DFT results

Crystal; Space group; System; observed; Theory; Result
rock-salt BaSe; Fm-3m; (001) surface, 6.6 Å film; BaSe (cubic, Fm-3m): ionisation energy 4.7 eV (298 K, photoelectric threshold); HSE06@PBE; VBM depth below vacuum 4.78 eV
4H-elemental silver; #194; (0001) surface, 11.8 Å film; Ag (Fm-3m): mean surface energy 1.14 J/m² (crystal-vapor); EAM (force field); γ_surf 0.62 J/m2